Calculated properties

breaking of the silicon-silicon bond in SiH(SiH3)2-SiH3 (a molecular model of silicon) by the F⁻ ion in water, 4 additional explicit water molecules, 1 M etchant, associative mechanism by B3LYP-D4/C-PCM (remark: this method missed its lab check) → Gibbs energy rise at 25 °C (between the two points that set ωB97M-V's barrier) 125.5 kJ/mol